Simulation summary

DFT-PBEsol predicts that Ba2ZrPbO6 (C2/m) has an electron effective mass of 0.37 m₀. DFT-PBEsol gives rhombohedral VMn2GaO6 (No. 146) (+1.6% biaxial strain in the (0001) plane, other dimensions held) a D(E) averaged from about 0.2 eV below to about 0.2 eV above EF of 0.373 states/eV per atom, an electron spin polarization in an energy window around EF of 99.84 %, a maximum local spin moment of 3.617 μ_B, an E_strained − E_unstrained of 6.423 meV atom⁻¹ and a direction-averaged in-plane stress σip (positive for tension) of 7.051 GPa.